DFT results

We ran vdW-DF-C09 on NbV3C4 (niobium vanadium carbide) (Pmm2) and found that its density of states N(E) averaged over approximately EF ± 0.2 eV is 0.689 states/eV per atom.
When the Hf-In compound Hf3In (Pm-3n) (on the lattice of Ta3In) is calculated with DFT-LDA, the density of states N(E) averaged over approximately EF ± 0.2 eV is 0.856 states/eV per atom.
We ran r2SCAN meta-GGA on the Nb-Ta-W compound NbTa2W3 (Cmm2) and found that its density of states N(E) averaged over approximately EF ± 0.2 eV is 0.720 states/eV per atom, its direction-averaged Drude plasma frequency is 6.722 eV and its ρ × λ (directional average) is 7.580 10⁻¹⁶ Ω m².
We ran r²SCAN-L on MgPd5As (magnesium palladium arsenide) (P4/mmm) and found that its density of states N(E) averaged over approximately EF ± 0.2 eV is 0.347 states/eV per atom.
We ran HISS on the Sc-Zn-Ga-Al compound ScZnGaAl (Pmmm) and found that its density of states N(E) averaged over approximately EF ± 0.2 eV is 0.221 states/eV per atom, its average band velocity magnitude at EF is 10.15 10⁵ m/s, its Hill-averaged shear modulus GH is 74.70 GPa, its aggregate Young's modulus Y (VRH) is 175.8 GPa, its Voigt-Reuss-Hill Poisson ratio ν_VRH is 0.177 and its aggregate compressional wave velocity VP is 6.078 km/s.
When IrAg2CuAl4 (P3m1) (-0.8% uniaxial strain along [11-20]) is calculated with r²SCAN+rVV10+SOC, the density of states N(E) averaged over approximately EF ± 0.2 eV is 0.221 states/eV per atom.
When CoMn7 (Fm-3m) is calculated with TM, the density of states N(E) averaged over approximately EF ± 0.2 eV is 1.315 states/eV per atom, the near-EF spin polarization is 28.44 % and the maximum site-projected spin moment is 0.455 Bohr magnetons.
We ran DFT (PBEsol) on the Hf-Pt-Pd-Au compound HfPtPdAu (I-4m2) (on the lattice of HfPtPdCu) and found that its density of states N(E) averaged over approximately EF ± 0.2 eV is 0.269 states/eV per atom and its average band velocity magnitude at EF is 6.943 10⁵ m/s.